DFT results

tetragonal Ag₂BeGeTe₄ (space group I4̄); r²SCAN with the gap of HSE06, with independent particles; film k at 248 nm: 2.04; Re(ñ) of the film at 248 nm: 2.58
orthorhombic KUS₃ (space group Pnma); DFT-r2SCAN; shear modulus G: 14 GPa; elastic modulus: 35 GPa
tetragonal Ag₂Zn₃ThTe₂O₁₂ (space group I4₁/acd); DFT-HSE06; calculated VBM–CBM gap: 2.4 eV
rhombohedral Li₄H (space group R3̄m), (011̄5) slab; DFT-r2SCAN; work function: 3.0 eV